Calculated properties

Calculations on Co5AgCu2 in Pm, No. 6 with EAM (force field) yield a volume of 12.2 Å³ per atom.